DFT results

* Sn3VO8 in No. 71: MACE-MPA-0 (machine-learned potential) B0 181 GPa
* SnHf2S3Te3 in No. 156: LDA D(E) averaged from about 0.2 eV below to about 0.2 eV above EF 0.340 states/eV per atom
* SrCuGe in P63/mmc: LDA E_form -0.44 eV/atom
* Sn3NiBa in No. 107, under biaxial strain of -1% in the (001) plane: r2SCAN minimum optical phonon frequency ω_min at the Γ point (imaginary modes negative) 77.60 cm⁻¹
* GaSnSe3 in P-31m: rVV10 mean atomic volume 27.1 Å³/atom
* Ni6VTiSc4 in No. 12, pressurized to 5 GPa: HISS D(E) averaged from about 0.4 eV below to about 0.4 eV above EF 0.392 states/eV per atom
* K2LiNbO4 in I-4: MACE-MPA-0 (machine-learned potential) (remark: doubtful: it relaxed to a cell whose proportions differ from the given one's by over 8%) minimum optical phonon frequency ω_min at the Γ point (imaginary modes negative) 64.32 cm⁻¹
* RhIrTi4 in No. 123: vdW-DF2 E_form -0.69 eV/atom
* ordered AlP0.25As0.75 in No. 121: LDA calculated band gap 1.21 eV
* Ag2GaAlO4 in Pnnm: HSE06 calculated minimum direct band gap 2.509 eV
* In2Cu2Ag2TiZr in No. 115: PBEsol mean atomic volume 16.8 Å³/atom
* NbPdSi in P63/mmc: PBEsol mean atomic volume 14.9 Å³/atom